First-principles data

With GLLB-SC, we obtain for a two-dimensional crystal of Ga₃TeSeS (strained +3% along both in-plane axes) a hole conductivity effective mass (directional harmonic mean) of 2.248 mₑ. With LDA+U, we obtain for ordered Sr₀.₅Ca₀.₅ZrO₃ (space group P4/mmm) (remark: doubtful) a hole conductivity effective mass (directional harmonic mean) of 1.253 mₑ. With optB88-vdW, we obtain for Al₂AsPO₈ (space group P222) (-2.4% isotropic strain within the (100) plane) (remark: doubtful) a hole conductivity effective mass (directional harmonic mean) of 4.445 mₑ. With DFT-PBE, we obtain for Cs₄PbCl₆ (space group R3̄c) (remark: doubtful) a hole conductivity effective mass (directional harmonic mean) of 4.980 mₑ. Calculations on SnWO₅ (space group Pmn2₁) with DFT (LDA) yield a hole conductivity effective mass (directional harmonic mean) of 2.305 mₑ. With PBE+D3(BJ), we obtain for Ge₂SiN₄ (space group R3m) a hole conductivity effective mass (directional harmonic mean) of 0.696 mₑ. Calculations on Sc4InN5 (space group R-3m) (+2% biaxial strain in the (0001) plane) with DFT-PBEsol yield a hole conductivity effective mass (directional harmonic mean) of 0.591 mₑ, an elastic strain energy of 12.70 meV atom⁻¹ and an average in-plane stress (tensile positive) of 8.801 GPa. With LAK, we obtain for AsB₃O₆ (space group C2) a hole conductivity effective mass (directional harmonic mean) of 3.205 mₑ. With DFT-r2SCAN, we obtain for CaV₂O₆ (space group C2/m) (remark: doubtful) a hole conductivity effective mass (directional harmonic mean) of 5.903 mₑ. With DFT (LDA), we obtain for MoSSe (space group P6̄m2) a hole conductivity effective mass (directional harmonic mean) of 0.800 mₑ. Calculations on ordered AlAs₀.₅Sb₀.₅ (space group P3m1) with WC yield a hole conductivity effective mass (directional harmonic mean) of 0.216 mₑ, a shear modulus (VRH average) of 32.05 GPa, a Young's modulus E in the Hill approximation of 81.66 GPa, a C11 of 107.1 GPa and a C12 of 40.87 GPa. With DFT (LDA), we obtain for ordered GeS₀.₂₅Se₀.₆₂₅Te₀.₁₂₅ (space group Pm) (+2% strain along [100], no Poisson relaxation) a hole conductivity effective mass (directional harmonic mean) of 0.474 mₑ.